amorphous HfO2 with 6.7 F per nm², F atom (bonded to Hf of the surface) of reacted ClF3 (split into ClF2 (on Hf) and F (on Hf)), coverage 0.84 per nm²
functional: r²SCAN ΔSCF on r²SCAN+rVV10 geometries
remark: its lab check passed, but had no case like this; one small patch, and a learned potential made the glass; the surface is metastable, as it has a lower form; other products may be lower
F 1s BE (vs. E_vac of the adsorbate-free surface, one-point calibration to experiment): 689.75 eV

a-Al2O3 on a-InGaZnO4, added F atom (bonded to 2 Al at 1.89 to 1.91 Å with an angle of 135°; 0.7 Å into the amorphous Al2O3 from the interface) at an O vacancy with added F (charge +1; 0.7 Å into the amorphous Al2O3 from the interface) in a stack
functional: r²SCAN ΔSCF on HSE06 geometries
remark: atoms' shifts narrowly missed their lab check; one small model of the interface; includes a wider rearrangement of the stack
core-level F 1s binding energy (on a scale that puts the mean O 1s line of the amorphous Al2O3 at 531 eV, calibrated to one measured line of each element): 686.03 eV

bare Rh(111), F atom (in F4W; bonded to W; one of 4 alike) of the adsorbed product of the step WF5* → WF4* + F* (earlier: WF6 dissociates at its bond to F), coverage 1.01 per nm²
functional: PBEsol ΔSCF on r²SCAN+rVV10 geometries
remark: its lab check passed, but had no case like this; the product may have lower forms
binding energy of the F 1s photoemission line (zero at the Fermi level, calibrated using one measured line): 684.56 eV

clean β-Si3N4(0001) surface, F atom (in F4Mo; bonded to Mo; F-Mo 1.82 Å) of reacted MoF6 (split into F3Mo (on N) and 3 × F (on Si)), areal coverage of 0.67 per square nanometer
functional: PBEsol ΔSCF on r²SCAN+rVV10 geometries
remark: its lab check passed, but had no case like this; the surface is metastable, as it has a lower form; other products may be lower; less sure, as electrons probably drifted into a level that the hole pulls down
F 1s BE (vs. E_vac of the adsorbate-free surface, one-point calibration to experiment): 691.75 eV

chlorinated rutile TiO2(110), with 2.6 terminal Cl and 2.6 bridging Cl per nm², F atom (bonded to Ti of the surface) of reacted F2 (split into 2 × F (on Ti)), areal coverage of 0.87 per square nanometer
functional: HSE06 ΔSCF on r²SCAN+rVV10 geometries
remark: its lab check passed, but had no case like this; other products may be lower
F 1s BE (vs. E_vac of the adsorbate-free surface, one-point calibration to experiment): 690.47 eV

Si3N4 on Si(001), added F atom (bonded to 1 Si at 1.62 Å; 0.2 Å into the Si from the interface) at an N vacancy with added 2 F (charge 0; spin moment 1 μB; at the interface) in a stack
functional: r²SCAN ΔSCF on HSE06 geometries
remark: atoms' shifts narrowly missed their lab check; one small model of the interface; the mean of any spin-split line
F 1s BE (vs. Si VBM, calibrated to one measured peak): 685.24 eV

Si(111), with one CH3 on each top Si atom, F atom (bonded to Si of the surface) of reacted F2 (split into CH3F (with CH3 from the slab, with no bond to the surface) and F (on Si)), coverage 0.87 per nm²
functional: HSE06 ΔSCF on r²SCAN+rVV10 geometries
remark: other products may be lower
F 1s BE (vs. E_vac of the adsorbate-free surface, one-point calibration to experiment): 689.38 eV

clean Ta(110), F atom (in F4W; bonded to W) of reacted WF6 (split into F4W (on Ta) and 2 × F (on Ta)), areal coverage of 0.81 per square nanometer
functional: r²SCAN ΔSCF on r²SCAN+rVV10 geometries
remark: its lab check passed, but had no case like this; other products may be lower
binding energy of the F 1s photoemission line (zero at the Fermi level, calibrated using one measured line): 684.37 eV

Al2O3 on (0001)-oriented Al0.25Ga0.75N, added F atom (bonded to 2 Al at 1.90 to 2.10 Å and 1 Ga at 1.98 Å; 0.8 Å into the amorphous Al2O3 from the interface at the Ga face (0001) of Al0.25Ga0.75N) at an O vacancy with added F (charge +1; 0.8 Å into the amorphous Al2O3 from the interface at the Ga face (0001) of Al0.25Ga0.75N) in a stack
functional: r²SCAN ΔSCF on HSE06 geometries
remark: atoms' shifts narrowly missed their lab check; one small model of the interface; the glass has partly ordered
fluorine 1s core-electron binding energy (ref. Al0.25Ga0.75N VBM, single-line experimental calibration): 685.42 eV

clean Pd(111), F atom (bonded to C; one of 6 alike) of intact adsorbed hexafluoroacetylacetone (enol), areal coverage of 0.95 per square nanometer
functional: r²SCAN ΔSCF on r²SCAN+rVV10 geometries
remark: its lab check passed, but had no case like this
binding energy of the F 1s photoemission line (zero at the Fermi level, calibrated using one measured line): 687.07 eV

bare AlN(10-10), F atom (in F4Mo; bonded to Mo) of reacted MoF6 (split into F4Mo (on Al and N) and 2 × F (on Al)), coverage 1.08 per nm²
functional: HSE06 ΔSCF on r²SCAN+rVV10 geometries
remark: its lab check passed, but had no case like this; other products may be lower; less sure, as electrons probably drifted into a level that the hole pulls down
F 1s BE (vs. E_vac of the adsorbate-free surface, one-point calibration to experiment): 689.70 eV

bare GaAs(110), F atom (in F5W; bonded to W; F-W 1.89 Å; one of 4 alike) of the adsorbed product of the step WF6 → WF5* + F*, coverage 0.74 per nm²
functional: HSE06 ΔSCF on r²SCAN+rVV10 geometries
remark: its lab check passed, but had no case like this; the product may have lower forms; less sure, as electrons probably drifted into a level that the hole pulls down
F 1s BE (vs. E_vac of the adsorbate-free surface, one-point calibration to experiment): 690.20 eV